Simulation summary

Hf<sub>2</sub>TaPt<sub>9</sub> (P4/mmm), Zr<sub>Hf</sub>, 1 out of 4 by DFT (PBEsol) -> energy of substitution 0.14 eV
NaTaBr6 (C2/m) by DFT (LDA) (remark: doubtful) -> harmonic average of the effective mass of holes over crystal directions 2.179 m_e
ThPtIn(10-10) surface (P-62m), film thickness 6.5 Å by DFT (r2SCAN) -> density of states within about 0.2 eV of the Fermi energy 1.139 states/eV per atom
Y<sub>2</sub>AlCo<sub>2</sub>Ir (C2/m) by DFT (r2SCAN) -> volume 16.5 Å^3/atom
intermetallic MgSnBi2 (I-42d) by DFT (PBEsol) -> lattice parameter a 6.715 Å, lattice constant c 13.23 Å
Zr<sub>3</sub>CoNi<sub>2</sub>Al<sub>3</sub>(10-10) surface (P-62m), film thickness 11.7 Å by MS-B86bl -> density of states within about 0.2 eV of the Fermi energy 0.771 states/eV per atom
Sc<sub>4</sub>Ni<sub>5</sub>Zn (P4/mmm) by DFT (r2SCAN) -> density of states within about 0.4 eV of the Fermi energy 0.611 states/eV per atom
NiAu2Sn4 (C2/m) by N12 -> density of states within about 0.2 eV of the Fermi energy 0.382 states/eV per atom
Mg2AuAg (Fm-3m), Ca substituting for Mg, 1 in 16 by DFT (r2SCAN) -> energy of substitution 0.16 eV
Cd<sub>2</sub>Zn<sub>3</sub>S<sub>2</sub>Se<sub>3</sub>(100) surface (Imm2), film thickness 4.0 Å by HISS -> electron affinity χ 3.15 eV
SrVO<sub>3</sub>(010) surface (P2<sub>1</sub>/m), film thickness 5.9 Å by r2SCAN+D3(BJ)-ATM -> magnetization M 0.20 μ_B/atom
LaIr<sub>4</sub>Se<sub>8</sub> (R-3m), Br<sub>Se</sub> (site 1 of 2), 1 out of 16 by DFT (r2SCAN) -> density of states within about 0.4 eV of the Fermi energy 0.272 states/eV per atom